Calculated properties

intermetallic Li$_3$BaCd$_2$ [No. 191], wavelength: 555, thickness: 10 | PBEsol | contrast of the reflectance between polarisations at 555 nm: 25 points